First-principles data

formula & system & functional & remark & result \\
\hline
a regular Zn-O bond near the interface of amorphous HfO2 on amorphous InGaZn4O7 & 1.9 Å into the amorphous InGaZn4O7 from interface 2, total charge 0, reaction: among the atoms of Zn-O + HF, a step that breaks Zn-O, Zn-F, O-Hf, Hf-O and O-H and forms Zn-F, O-Hf, O-H and Hf-O & HISS & one path at one site in one model; a more direct path may be much lower; may include a change elsewhere in the stack; not checked against measurements & transition-state energy relative to the isolated neutral site and gas-phase HF 0.19 eV \\
normal Si-O bond near the interface of a-HfO₂ on a-SiO₂ & 1.3 Å into the amorphous SiO2 from interface 1, total charge 0, reaction: Si-O + HF → Si-F + H-O & r2SCAN+rVV10 & one path at one site in one model; an end point may not be fully relaxed; more than one step, with one saddle converged; not checked against measurements & transition-state energy relative to the isolated neutral site and gas-phase HF 1.04 eV \\
regular Ge-O bond near the interface of GeO2 on Ge(001) & 1.4 Å into the amorphous GeO2 from interface 1, total charge 0, reaction: Ge-O + HF → Ge-F + H-O & HSE06 & one path at one site in one model; may include a change elsewhere in the stack; not checked against measurements & transition-state energy relative to the isolated neutral site and gas-phase HF 0.51 eV; energy of the reaction-path end point relative to the neutral site and HF at infinite separation -0.11 eV \\
a regular Al-O bond near the interface of amorphous Al2O3 on amorphous InGaZn4O7 & 1.3 Å into the amorphous Al2O3 from interface 2, total charge 0, reaction: among the atoms of Al-O + HF, a step that breaks Ga-O, In-O, Zn-F, Zn-O, O-Al, O-H, Al-O and Al-O and forms In-O, Zn-O, O-Al, O-H, O-Al, Al-O, Al-F and Al-F & HISS & one path at one site in one model; a more direct path may be much lower; more than one step, with one saddle converged; not checked against measurements & transition-state energy relative to the isolated neutral site and gas-phase HF 1.70 eV \\
normal Zn-O bond near the interface of a-HfO₂ on a-In₃GaZn₂O₈ & 0.9 Å into the amorphous HfO2 from interface 1, total charge 0, reaction: among the atoms of Zn-O + HF, a step that breaks O-H and Hf-O and forms Zn-O, O-Hf and O-H & r2SCAN+rVV10 & one path at one site in one model; a more direct path may be much lower; more than one step, with one saddle converged; not checked against measurements & transition-state energy relative to the isolated neutral site and gas-phase HF -0.03 eV \\
normal In-O bond near the interface of a-Al₂O₃ on a-InGaZnO₄ & 3.3 Å into the amorphous InGaZnO4 from interface 2, total charge 0, reaction: In-O + HF → In-F + H-O & r²SCAN & one path at one site in one model; more than one step, with one saddle converged; not checked against measurements & transition-state energy relative to the isolated neutral site and gas-phase HF -0.11 eV \\
regular Si-Si bond near the Si₄O₅N₂/Si(001) interface & 0.1 Å into the amorphous Si4O5N2 from interface 2, total charge 0, reaction: Si-Si + HF → Si-F + H-Si & r2SCAN+rVV10 & one path at one site in one model; not checked against measurements & transition-state energy relative to the isolated neutral site and gas-phase HF 1.37 eV; energy of the reaction-path end point relative to the neutral site and HF at infinite separation 0.35 eV \\